Task: estimate the r2SCAN+rVV10 result for C₆H₈BKN₄ (space group No. 36).
Answer: vibrational Helmholtz free energy at 50 K 200 meV atom⁻¹, vibrational Helmholtz free energy at 100 K 199 meV atom⁻¹, vibrational Helmholtz free energy at 200 K 193 meV atom⁻¹, vibrational Helmholtz free energy at 298 K 183 meV atom⁻¹, vibrational Helmholtz free energy at 600 K 135 meV atom⁻¹ and vibrational Helmholtz free energy at 1000 K 33 meV atom⁻¹

Q: What does r2SCAN give for Co₄Ga₃Al (space group No. 123)?
A: The vibrational Helmholtz free energy at 50 K is 40 meV atom⁻¹, the vibrational Helmholtz free energy at 100 K is 38 meV atom⁻¹, the vibrational Helmholtz free energy at 200 K is 26 meV atom⁻¹, the vibrational Helmholtz free energy at 298 K is 3 meV atom⁻¹, the vibrational Helmholtz free energy at 600 K is -108 meV atom⁻¹ and the vibrational Helmholtz free energy at 1000 K is -314 meV atom⁻¹.

Task: estimate the r2SCAN result for Fe2P-type dimanganese phosphide (space group No. 189).
Answer: vibrational Helmholtz free energy at 50 K 44 meV atom⁻¹, vibrational Helmholtz free energy at 100 K 43 meV atom⁻¹, vibrational Helmholtz free energy at 200 K 31 meV atom⁻¹, vibrational Helmholtz free energy at 298 K 10 meV atom⁻¹, vibrational Helmholtz free energy at 600 K -95 meV atom⁻¹ and vibrational Helmholtz free energy at 1000 K -294 meV atom⁻¹

Q: What does r2SCAN+rVV10 give for GaTeF (space group No. 58)?
A: The vibrational Helmholtz free energy at 50 K is 33 meV atom⁻¹, the vibrational Helmholtz free energy at 100 K is 27 meV atom⁻¹, the vibrational Helmholtz free energy at 200 K is 5 meV atom⁻¹, the vibrational Helmholtz free energy at 298 K is -28 meV atom⁻¹, the vibrational Helmholtz free energy at 600 K is -171 meV atom⁻¹ and the vibrational Helmholtz free energy at 1000 K is -419 meV atom⁻¹.

Q: What does r2SCAN give for Cs₄Pa₃O₁₀ (space group No. 139)?
A: The vibrational Helmholtz free energy at 50 K is 40 meV atom⁻¹, the vibrational Helmholtz free energy at 100 K is 37 meV atom⁻¹, the vibrational Helmholtz free energy at 200 K is 19 meV atom⁻¹, the vibrational Helmholtz free energy at 298 K is -7 meV atom⁻¹, the vibrational Helmholtz free energy at 600 K is -131 meV atom⁻¹ and the vibrational Helmholtz free energy at 1000 K is -353 meV atom⁻¹.

Task: estimate the r2SCAN result for MgHgS2 (space group I-42d).
Answer: vibrational Helmholtz free energy at 50 K 35 meV atom⁻¹, vibrational Helmholtz free energy at 100 K 30 meV atom⁻¹, vibrational Helmholtz free energy at 200 K 9 meV atom⁻¹, vibrational Helmholtz free energy at 298 K -22 meV atom⁻¹, vibrational Helmholtz free energy at 600 K -159 meV atom⁻¹ and vibrational Helmholtz free energy at 1000 K -399 meV atom⁻¹

Q: What does r2SCAN give for hexagonal MnPtGa?
A: The vibrational Helmholtz free energy at 50 K is 26 meV atom⁻¹, the vibrational Helmholtz free energy at 100 K is 21 meV atom⁻¹, the vibrational Helmholtz free energy at 200 K is -2 meV atom⁻¹, the vibrational Helmholtz free energy at 298 K is -36 meV atom⁻¹, the vibrational Helmholtz free energy at 600 K is -183 meV atom⁻¹ and the vibrational Helmholtz free energy at 1000 K is -438 meV atom⁻¹.

Task: estimate the r2SCAN result for Sr₅Ta₄O₁₅ (space group No. 165).
Answer: vibrational Helmholtz free energy at 50 K 60 meV atom⁻¹, vibrational Helmholtz free energy at 100 K 58 meV atom⁻¹, vibrational Helmholtz free energy at 200 K 46 meV atom⁻¹, vibrational Helmholtz free energy at 298 K 27 meV atom⁻¹, vibrational Helmholtz free energy at 600 K -71 meV atom⁻¹ and vibrational Helmholtz free energy at 1000 K -256 meV atom⁻¹

Q: What does r2SCAN+U give for PbFeP2O7 (space group P21/c)?
A: The vibrational Helmholtz free energy at 50 K is 85 meV atom⁻¹, the vibrational Helmholtz free energy at 100 K is 83 meV atom⁻¹, the vibrational Helmholtz free energy at 200 K is 72 meV atom⁻¹, the vibrational Helmholtz free energy at 298 K is 55 meV atom⁻¹, the vibrational Helmholtz free energy at 600 K is -30 meV atom⁻¹ and the vibrational Helmholtz free energy at 1000 K is -194 meV atom⁻¹.

Task: estimate the r2SCAN result for B2 ErZn (space group Pm-3m).
Answer: vibrational Helmholtz free energy at 50 K 17 meV atom⁻¹, vibrational Helmholtz free energy at 100 K 10 meV atom⁻¹, vibrational Helmholtz free energy at 200 K -19 meV atom⁻¹, vibrational Helmholtz free energy at 298 K -60 meV atom⁻¹, vibrational Helmholtz free energy at 600 K -230 meV atom⁻¹ and vibrational Helmholtz free energy at 1000 K -516 meV atom⁻¹

Q: What does r2SCAN+rVV10 give for MnPS3 (space group R-3)?
A: The vibrational Helmholtz free energy at 50 K is 48 meV atom⁻¹, the vibrational Helmholtz free energy at 100 K is 45 meV atom⁻¹, the vibrational Helmholtz free energy at 200 K is 31 meV atom⁻¹, the vibrational Helmholtz free energy at 298 K is 8 meV atom⁻¹, the vibrational Helmholtz free energy at 600 K is -102 meV atom⁻¹ and the vibrational Helmholtz free energy at 1000 K is -305 meV atom⁻¹.

Q: What does r2SCAN give for pyrite-type NiS2 (space group Pa-3)?
A: The vibrational Helmholtz free energy at 50 K is 46 meV atom⁻¹, the vibrational Helmholtz free energy at 100 K is 45 meV atom⁻¹, the vibrational Helmholtz free energy at 200 K is 33 meV atom⁻¹, the vibrational Helmholtz free energy at 298 K is 13 meV atom⁻¹, the vibrational Helmholtz free energy at 600 K is -91 meV atom⁻¹ and the vibrational Helmholtz free energy at 1000 K is -286 meV atom⁻¹.

Q: What does r2SCAN give for InRuO₄ (space group No. 13)?
A: The vibrational Helmholtz free energy at 50 K is 69 meV atom⁻¹, the vibrational Helmholtz free energy at 100 K is 67 meV atom⁻¹, the vibrational Helmholtz free energy at 200 K is 59 meV atom⁻¹, the vibrational Helmholtz free energy at 298 K is 44 meV atom⁻¹, the vibrational Helmholtz free energy at 600 K is -38 meV atom⁻¹ and the vibrational Helmholtz free energy at 1000 K is -202 meV atom⁻¹.

Task: estimate the r2SCAN result for La2Cu2O2TeS (space group P4mm).
Answer: vibrational Helmholtz free energy at 50 K 34 meV atom⁻¹, vibrational Helmholtz free energy at 100 K 29 meV atom⁻¹, vibrational Helmholtz free energy at 200 K 9 meV atom⁻¹, vibrational Helmholtz free energy at 298 K -22 meV atom⁻¹, vibrational Helmholtz free energy at 600 K -159 meV atom⁻¹ and vibrational Helmholtz free energy at 1000 K -399 meV atom⁻¹

Q: What does r2SCAN+U give for Zn2CoTeO6 (space group C2/c)?
A: The vibrational Helmholtz free energy at 50 K is 67 meV atom⁻¹, the vibrational Helmholtz free energy at 100 K is 66 meV atom⁻¹, the vibrational Helmholtz free energy at 200 K is 57 meV atom⁻¹, the vibrational Helmholtz free energy at 298 K is 41 meV atom⁻¹, the vibrational Helmholtz free energy at 600 K is -44 meV atom⁻¹ and the vibrational Helmholtz free energy at 1000 K is -213 meV atom⁻¹.

Q: What does r2SCAN+rVV10 give for cesium guanidinate (CH₄CsN₃) (space group No. 62)?
A: The vibrational Helmholtz free energy at 50 K is 198 meV atom⁻¹, the vibrational Helmholtz free energy at 100 K is 196 meV atom⁻¹, the vibrational Helmholtz free energy at 200 K is 186 meV atom⁻¹, the vibrational Helmholtz free energy at 298 K is 172 meV atom⁻¹, the vibrational Helmholtz free energy at 600 K is 108 meV atom⁻¹ and the vibrational Helmholtz free energy at 1000 K is -18 meV atom⁻¹.

Task: estimate the r2SCAN result for Ca₃(BO₃)P (space group No. 194).
Answer: vibrational Helmholtz free energy at 50 K 73 meV atom⁻¹, vibrational Helmholtz free energy at 100 K 71 meV atom⁻¹, vibrational Helmholtz free energy at 200 K 61 meV atom⁻¹, vibrational Helmholtz free energy at 298 K 43 meV atom⁻¹, vibrational Helmholtz free energy at 600 K -48 meV atom⁻¹ and vibrational Helmholtz free energy at 1000 K -222 meV atom⁻¹

Q: What does r2SCAN give for chalcopyrite MgSiN2 (space group I-42d)?
A: The vibrational Helmholtz free energy at 50 K is 99 meV atom⁻¹, the vibrational Helmholtz free energy at 100 K is 98 meV atom⁻¹, the vibrational Helmholtz free energy at 200 K is 95 meV atom⁻¹, the vibrational Helmholtz free energy at 298 K is 86 meV atom⁻¹, the vibrational Helmholtz free energy at 600 K is 31 meV atom⁻¹ and the vibrational Helmholtz free energy at 1000 K is -94 meV atom⁻¹.

Q: What does r2SCAN+U give for Rb₂NaMnO₄ (space group No. 11)?
A: The vibrational Helmholtz free energy at 50 K is 52 meV atom⁻¹, the vibrational Helmholtz free energy at 100 K is 48 meV atom⁻¹, the vibrational Helmholtz free energy at 200 K is 31 meV atom⁻¹, the vibrational Helmholtz free energy at 298 K is 5 meV atom⁻¹, the vibrational Helmholtz free energy at 600 K is -113 meV atom⁻¹ and the vibrational Helmholtz free energy at 1000 K is -325 meV atom⁻¹.

Q: What does r2SCAN give for Mn₂AlCr₃S₈ (space group No. 166)?
A: The vibrational Helmholtz free energy at 50 K is 46 meV atom⁻¹, the vibrational Helmholtz free energy at 100 K is 44 meV atom⁻¹, the vibrational Helmholtz free energy at 200 K is 33 meV atom⁻¹, the vibrational Helmholtz free energy at 298 K is 13 meV atom⁻¹, the vibrational Helmholtz free energy at 600 K is -91 meV atom⁻¹ and the vibrational Helmholtz free energy at 1000 K is -286 meV atom⁻¹.

Task: estimate the r2SCAN+rVV10 result for Cu₂HgSnTe₃S (space group No. 8).
Answer: vibrational Helmholtz free energy at 50 K 22 meV atom⁻¹, vibrational Helmholtz free energy at 100 K 15 meV atom⁻¹, vibrational Helmholtz free energy at 200 K -13 meV atom⁻¹, vibrational Helmholtz free energy at 298 K -52 meV atom⁻¹, vibrational Helmholtz free energy at 600 K -216 meV atom⁻¹ and vibrational Helmholtz free energy at 1000 K -493 meV atom⁻¹

Q: What does r2SCAN give for Li3GdSb2 (space group P-3m1)?
A: The vibrational Helmholtz free energy at 50 K is 37 meV atom⁻¹, the vibrational Helmholtz free energy at 100 K is 33 meV atom⁻¹, the vibrational Helmholtz free energy at 200 K is 14 meV atom⁻¹, the vibrational Helmholtz free energy at 298 K is -14 meV atom⁻¹, the vibrational Helmholtz free energy at 600 K is -144 meV atom⁻¹ and the vibrational Helmholtz free energy at 1000 K is -373 meV atom⁻¹.

Task: estimate the r2SCAN+rVV10 result for MgCd₄S₅ (space group No. 160).
Answer: vibrational Helmholtz free energy at 50 K 34 meV atom⁻¹, vibrational Helmholtz free energy at 100 K 29 meV atom⁻¹, vibrational Helmholtz free energy at 200 K 9 meV atom⁻¹, vibrational Helmholtz free energy at 298 K -21 meV atom⁻¹, vibrational Helmholtz free energy at 600 K -157 meV atom⁻¹ and vibrational Helmholtz free energy at 1000 K -396 meV atom⁻¹

Task: estimate the r2SCAN result for NaH₂PO₄·2H₂O (space group No. 19).
Answer: vibrational Helmholtz free energy at 50 K 179 meV atom⁻¹, vibrational Helmholtz free energy at 100 K 177 meV atom⁻¹, vibrational Helmholtz free energy at 200 K 170 meV atom⁻¹, vibrational Helmholtz free energy at 298 K 158 meV atom⁻¹, vibrational Helmholtz free energy at 600 K 97 meV atom⁻¹ and vibrational Helmholtz free energy at 1000 K -27 meV atom⁻¹